With PET-OMat-S+D3(BJ) (machine-learned potential), we obtain for PbCdI4 (lead cadmium iodide) (space group C2/m) (remark: without LO-TO splitting) a highest Γ-point phonon frequency of 123 cm^-1. Calculations on Cu2AlTeSe2 (space group Cmc21) with PBEsol (remark: without LO-TO splitting) yield a highest Γ-point phonon frequency of 352 cm^-1. Calculations on MgBeCd2Te4 (magnesium beryllium cadmium telluride) (space group Cm) with PET-OMat-S (machine-learned potential) (remark: without LO-TO splitting) yield a highest Γ-point phonon frequency of 420 cm^-1. With SevenNet-0 (machine-learned potential), we obtain for YScSn intermetallic (space group P4/nmm) (remark: without LO-TO splitting) a highest Γ-point phonon frequency of 171 cm^-1. With PBEsol, we obtain for SrLaPt2As2 (strontium lanthanum platinum arsenide) (space group P-3m1) (remark: without LO-TO splitting) a highest Γ-point phonon frequency of 216 cm^-1. With PET-OMat-S (machine-learned potential), we obtain for CdNiF4 (cadmium nickel fluoride) (space group Cmmm) (remark: without LO-TO splitting) a highest Γ-point phonon frequency of 476 cm^-1. Calculations on Zr3PtN (space group Cmcm) with PET-OMAD-S (machine-learned potential) (remark: without LO-TO splitting) yield a highest Γ-point phonon frequency of 497 cm^-1. Calculations on LaPdCuSn2 intermetallic (space group P2_1/m) with PET-OMat-S (machine-learned potential) (remark: without LO-TO splitting) yield a highest Γ-point phonon frequency of 194 cm^-1. With LDA, we obtain for Sn2Pb2S3Se (space group R-3m) (remark: without LO-TO splitting) a highest Γ-point phonon frequency of 233 cm^-1. With PBEsol, we obtain for ZrTiAg (space group I4mm) (remark: without LO-TO splitting) a highest Γ-point phonon frequency of 247 cm^-1. With PBEsol, we obtain for La3AuAl3Si2 (lanthanum gold aluminum silicide) (space group P-62m) (remark: without LO-TO splitting) a highest Γ-point phonon frequency of 293 cm^-1. Calculations on Tl2SeCl2Br4 (space group I4/m) with MACE-MPA-0 (machine-learned potential) (remark: without LO-TO splitting) yield a highest Γ-point phonon frequency of 243 cm^-1.